Simulation summary

- As on Si's site near the interface of SiO2 on Si0.75Ge0.25(001) strained to Si, 1.2 Å from interface 1 in a-SiO2, coordinated by 4 O: HISS (remark: one site in one model; includes a wider rearrangement of the stack; the same calculation in HSE06 missed its lab check) (+1/0) charge transition level above the VBM of Si0.75Ge0.25 0.45 eV